Q: What does ωB97X-D3(BJ) give for the transition state of the gas-phase reaction HfCpCl3 + cyclo[OSiH2OSiH2OSiH2] → Hf(OSiH2OSiH2OSiH2(cyclo[CHCHCHCHCH]))Cl3 (singlet path; second reactant: a molecular model of a siloxane ring of three Si; surface modeled: silica) (remark: another of the model's groups binds in the highest saddle, which may lie too low)?
A: The order of the breaking hafnium-carbon bond from Mayer analysis is 0.75, the order of the breaking silicon-oxygen bond from Mayer analysis is 0.73 and the MBO of the forming Hf–O bond is 0.48.